Simulation summary

[r2SCAN meta-GGA] cubic Fe₄NaP₁₂ [Im-3]: ρ_calc = 4.34 g/cm3, ΔE vs. competing phases = 52 meV per atom, cohesive energy = 3.91 eV per atom, density of states at the Fermi energy = 0.29 per eV per atom